optB88-vdW//PBE0-D3(BJ) run on gas-phase reaction CF2C(OH)CHC(CF3)OH → CF2C(O)CHC(CF3)OH + H (remark: not checked against measurements) finished: heat of reaction, ΔH, at 298 K = 276.3 kJ/mol
r²SCAN-D4//ωB97X-D3(BJ) run on reaction Ta(CH3)3Cl2(g) + SiH3N(CH3)2(g) → Ta(N(CH3)2)(CH3)3Cl(g) + SiH3Cl(g) (ligand exchange) (remark: not checked against measurements) finished: reaction enthalpy ΔH_r (298 K) = 22.5 kJ/mol
CCSD(T)//ωB97X-D3(BJ) run on homogeneous gas-phase protolytic reaction between SnCl4 and PH3 producing Sn(PH2)Cl3 and HCl finished: reaction enthalpy ΔH_r (298 K) = 24.1 kJ/mol
PBE0-D3(BJ)//ωB97X-D3(BJ) run on gas-phase ligand exchange Sn(N(CH3)2)4 + Si2H6 → SnH(N(CH3)2)3 + CH3N(CH3)SiH2SiH3 (remark: not checked against measurements) finished: reaction enthalpy ΔH_r (298 K) = -39.3 kJ/mol
CCSD(T)//ωB97X-D3(BJ) run on the gas-phase protolysis VCl4 + N2H4 → V(NH2NH)Cl3 + HCl (remark: the same calculation in ωB97M-V missed its lab check on transition metals' reaction enthalpies) finished: reaction enthalpy ΔH_r (298 K) = -32.8 kJ/mol
r²SCAN-D4//ωB97X-D3(BJ) run on gas-phase ligand exchange between ReF6 and BH3 to form ReHF5 and BH2F (remark: not checked against measurements; strong spin-orbit coupling is left out) finished: reaction enthalpy ΔH_r (298 K) = -46.9 kJ/mol
PW6B95-D3(BJ)//ωB97X-D3(BJ) run on gas-phase ligand exchange between TaH2(CH3O)3 and BH3 to form TaH3(CH3O)2 and BH2OCH3 (remark: not checked against measurements) finished: reaction enthalpy ΔH_r (298 K) = -14.4 kJ/mol
r²SCAN-D4//ωB97X-D3(BJ) run on gas-phase ligand exchange between SiCl(CH3)3 and GeH4 to form SiH(CH3)3 and GeH3Cl (remark: not checked against measurements) finished: reaction enthalpy ΔH_r (298 K) = 51.1 kJ/mol
ωB97M-V//ωB97X-D3(BJ) run on gas-phase ligand exchange Ta((CH3)3CN)(N(CH3)2)3 + SiH2I2 → Ta((CH3)3CN)(N(CH3)2)2I + SiH2IN(CH3)2 (remark: not checked against measurements) finished: reaction enthalpy ΔH_r (298 K) = -83.9 kJ/mol, reaction Gibbs energy Δ_rG at 100 °C and 1 bar = -86.8 kJ/mol, reaction Gibbs energy Δ_rG at 200 °C and 1 bar = -87.2 kJ/mol, reaction Gibbs energy Δ_rG at 300 °C and 1 bar = -87.5 kJ/mol, reaction Gibbs energy Δ_rG at 400 °C and 1 bar = -87.8 kJ/mol
r²SCAN-D4//ωB97X-D3(BJ) run on RuF5 + CH3 → RuF4 + CH3F (abstraction, gas phase) (remark: the same calculation in ωB97M-V missed its lab check on transition metals' reaction enthalpies) finished: reaction enthalpy ΔH_r (298 K) = -153.6 kJ/mol
ωB97M-V//ωB97X-D3(BJ) run on gas-phase ligand exchange between SiHCl(CH3)2 and SiH4 to form SiH2ClCH3 and SiH3CH3 (remark: not checked against measurements) finished: reaction enthalpy ΔH_r (298 K) = 12.3 kJ/mol, reaction Gibbs energy Δ_rG at 100 °C and 1 bar = 7.1 kJ/mol, reaction Gibbs energy Δ_rG at 200 °C and 1 bar = 5.8 kJ/mol, reaction Gibbs energy Δ_rG at 300 °C and 1 bar = 4.5 kJ/mol, reaction Gibbs energy Δ_rG at 400 °C and 1 bar = 3.2 kJ/mol
PBE0-D3(BJ)//ωB97X-D3(BJ) run on the gas-phase oxidative addition Rh(CH2CHCH2)(CO)2 + N2H4 → Rh(CH2CHCH2)(NH2)2(CO)2 (remark: the same calculation in ωB97M-V missed its lab check on transition metals' reaction enthalpies; a species has a lower, rearranged form) finished: reaction enthalpy ΔH_r (298 K) = 46.3 kJ/mol
PW6B95-D3(BJ)//ωB97X-D3(BJ) run on gas-phase ligand exchange Ir(CH2CHCHCH2)Cp + AlCl3 → Ir(CH2CHCHCH2)Cl + AlCpCl2 (remark: not checked against measurements) finished: reaction enthalpy ΔH_r (298 K) = 149.7 kJ/mol
CCSD(T)//ωB97X-D3(BJ) run on homogeneous gas-phase protolytic reaction between MoCl2I2 and HI producing MoClI3 and HCl (remark: the same calculation in ωB97M-V missed its lab check on transition metals' reaction enthalpies) finished: reaction enthalpy ΔH_r (298 K) = -16.4 kJ/mol
ωB97M-V//ωB97X-D3(BJ) run on homogeneous gas-phase protolytic reaction between InCl3 and H2O2 producing In(OOH)Cl2 and HCl finished: reaction enthalpy ΔH_r (298 K) = 79.8 kJ/mol, reaction Gibbs energy Δ_rG at 100 °C and 1 bar = 80.6 kJ/mol, reaction Gibbs energy Δ_rG at 200 °C and 1 bar = 80.8 kJ/mol, reaction Gibbs energy Δ_rG at 300 °C and 1 bar = 80.9 kJ/mol, reaction Gibbs energy Δ_rG at 400 °C and 1 bar = 80.9 kJ/mol
ωB97M-V//ωB97X-D3(BJ) run on gas-phase protolysis Pt(CH3)3Cp + N2H4 → Pt(NH2NH)(CH3)2Cp + CH4 (remark: this method missed its lab check on transition metals' reaction enthalpies) finished: reaction enthalpy ΔH_r (298 K) = 5.4 kJ/mol, reaction Gibbs energy Δ_rG at 100 °C and 1 bar = 18.3 kJ/mol, reaction Gibbs energy Δ_rG at 200 °C and 1 bar = 21.5 kJ/mol, reaction Gibbs energy Δ_rG at 300 °C and 1 bar = 24.6 kJ/mol, reaction Gibbs energy Δ_rG at 400 °C and 1 bar = 27.7 kJ/mol
PBE0-D3(BJ)//ωB97X-D3(BJ) run on the gas-phase ligand exchange Ti(CH3)CpCl2 + Al(CH3)3 → Ti(CH3)2CpCl + Al(CH3)2Cl (remark: not checked against measurements) finished: reaction enthalpy ΔH_r (298 K) = 16.0 kJ/mol
PW6B95-D3(BJ)//ωB97X-D3(BJ) run on YCl3 + Al(N(CH3)2)3 → Y(N(CH3)2)Cl2 + Al(N(CH3)2)2Cl (ligand exchange, gas phase) (remark: not checked against measurements) finished: reaction enthalpy ΔH_r (298 K) = 24.3 kJ/mol
PBE0-D3(BJ)//ωB97X-D3(BJ) run on the gas-phase protolysis SiHCl(OH)2 + H2O → SiH(OH)3 + HCl finished: reaction enthalpy ΔH_r (298 K) = -4.7 kJ/mol
CCSD(T)//ωB97X-D3(BJ) run on gas-phase ligand exchange between YCl3 and SiH(CH3)3 to form YHCl2 and SiCl(CH3)3 (remark: not checked against measurements) finished: reaction enthalpy ΔH_r (298 K) = 121.6 kJ/mol
ωB97M-V//ωB97X-D3(BJ) run on the gas-phase ligand exchange PtH3F3 + BH3 → PtH4F2 + BH2F (remark: not checked against measurements; a species has a lower, rearranged form; strong spin-orbit coupling is left out; a species is a high-lying triplet, not what would really form) finished: reaction enthalpy ΔH_r (298 K) = -251.0 kJ/mol, reaction Gibbs energy Δ_rG at 100 °C and 1 bar = -257.8 kJ/mol, reaction Gibbs energy Δ_rG at 200 °C and 1 bar = -259.5 kJ/mol, reaction Gibbs energy Δ_rG at 300 °C and 1 bar = -261.2 kJ/mol, reaction Gibbs energy Δ_rG at 400 °C and 1 bar = -262.9 kJ/mol
PBE0-D3(BJ)//ωB97X-D3(BJ) run on gas-phase ligand exchange Cu(iPr-amd) + SiH2I2 → CuI + SiH2IN(C(CH3)(NCH(CH3)2))(CH(CH3)2), iPr-amd: N,N'-diisopropylacetamidinate (remark: not checked against measurements) finished: reaction enthalpy ΔH_r (298 K) = -110.5 kJ/mol
r²SCAN-D4//ωB97X-D3(BJ) run on reaction of Cu(iPr-amd) with O in the gas phase to form Cu(CH3CH(CH3)NC(CH2)NCH(CH3)CH3) + OH, iPr-amd: N,N'-diisopropylacetamidinate (remark: the same calculation in ωB97M-V missed its lab check on transition metals' reaction enthalpies) finished: reaction enthalpy ΔH_r (298 K) = -57.6 kJ/mol
PBE0-D3(BJ)//ωB97X-D3(BJ) run on gas-phase ligand exchange Cu(iPr-amd) + Al(N(CH3)2)3 → Cu(N(CH3)2) + Al(N(CH3)2)2(iPr-amd), iPr-amd: N,N'-diisopropylacetamidinate (remark: not checked against measurements) finished: reaction enthalpy ΔH_r (298 K) = -30.2 kJ/mol